r²SCAN predicts that TiNb3 (space group Cmcm) (remark: the magnetic order is undecided) has a magnetic moment per atom of 0.1 μ_B/atom. r²SCAN+rVV10 predicts that ThPb (space group Fm-3m) has a magnetic moment per atom of 0.0 μ_B/atom. r²SCAN+rVV10 predicts that CsScSn2O6 (space group C2/m) has a magnetic moment per atom of 0.0 μ_B/atom. r²SCAN gives RhTeBr (space group P4_2/mmc) a magnetic moment per atom of 0.0 μ_B/atom. r²SCANh gives WOBr3 (space group C2) a magnetic moment per atom of 0.0 μ_B/atom. r²SCAN gives Cu2MnSb (space group R-3m) a magnetic moment per atom of 0.0 μ_B/atom. r²SCAN predicts that Cr2Ti3CN4 (space group Immm) has a magnetic moment per atom of 0.0 μ_B/atom. HSE predicts that MgIn2S4 (space group Imma) has a magnetic moment per atom of 0.0 μ_B/atom.